Simulation summary

Co<sub>2</sub>FeTi<sub>3</sub> (space group P-3m1) was studied in r2SCAN, where its mass density equals 6.61 g/cm³, its energy above the convex hull of competing phases equals -4 meV/atom, its E<sub>coh</sub> equals 5.05 eV per atom and its N(E<sub>F</sub>) equals 0.50 per eV per atom.
Within r2SCAN, Sr3Ru2O7 (space group I4/mmm) is found to have a mass density of 6.08 g/cm³, an energy above the convex hull of competing phases of 6 meV/atom, an E<sub>coh</sub> of 5.38 eV per atom and a N(E<sub>F</sub>) of 0.18 per eV per atom.